Calculated properties

strontium calcium germanide (SrCaGe) (space group F-43m); HSE06; theoretical band gap: 0.93 eV
Ta2RuAl3 (space group R-3m); HISS; theoretical band gap: 0.00 eV
AgZr₆Al intermetallic (space group P4/mmm), lattice parameters set to MgZr₆Al values; r2SCAN; theoretical band gap: 0.00 eV
rhodium silicide (RhSi₂) (space group Fm-3m); HSEsol; theoretical band gap: 0.00 eV
ordered In₀.₂Ga₀.₈Sb (space group Imm2); r2SCANh; theoretical band gap: 0.62 eV
RbPtO6I (space group P312), -1.6% biaxial strain in the (11-20) plane; LDA; theoretical band gap: 2.05 eV
α-PbO2-type GeO2 (space group Pbcn); DD-RSH-CAM; theoretical band gap: 5.56 eV [experimental value: GeO2 (amorphous): optical gap 5.6 eV (absorption edge, fused glass)]
TiAgCu (space group I4mm); HSE06; theoretical band gap: 0.00 eV